We ran HSE06 on rhombohedral ZnCdSeTe (R3m) and found that its calculated widest gap near the Fermi level is 0.786 eV and its calculated gap between filled and empty levels is 0.786 eV.
When an isolated sheet of 3R-NbS$_{2}$ (2L) is calculated with LDA, the density of states within about 0.2 eV of the Fermi level is 0.823 states/eV per atom.
When a neutral Hf vacancy in HfZrC2 (P4/mmm) (32-atom cell, from the pure elements) is calculated with GGA-PBEsol, the formation energy is 9.55 eV.
When a film with its surfaces parallel to the (110) planes of AlSb (~9 Å thick, outermost Sb replaced by P) is calculated with r²SCAN, the calculated smallest direct gap is 1.054 eV.